First-principles data

Task: estimate the DFT (r2SCAN) result for the (130) face of BaReN3 in C2/c.
Answer: surface energy 0.59 J m-2